First-principles data

## AlHf4N3 (P63/mmc, hexagonal), (0001)-plane biaxial strain: -1%
GGA-PBEsol results
density of electronic states g(E) within roughly 0.4 eV on either side of the Fermi level: 0.220 states/eV per atom
elastic strain energy: 3.548 meV atom⁻¹
mean in-plane stress σ∥ (positive = tensile): -4.285 GPa

## AlCo8Ta3 (C2/m, monoclinic), at 1.5 GPa
GGA-PBEsol results
density of electronic states g(E) within roughly 0.4 eV on either side of the Fermi level: 0.628 states/eV per atom

## Al8CaCo2Mg (Cmmm, orthorhombic), (001)-plane biaxial strain: -1%
LDA results
density of electronic states g(E) within roughly 0.4 eV on either side of the Fermi level: 0.278 states/eV per atom
elastic strain energy: 1.668 meV atom⁻¹
mean in-plane stress σ∥ (positive = tensile): -1.604 GPa

## Co2NiRu2Si10 (Cm, monoclinic), (001)-plane biaxial strain: +2%
BLYP results
density of electronic states g(E) within roughly 0.4 eV on either side of the Fermi level: 0.381 states/eV per atom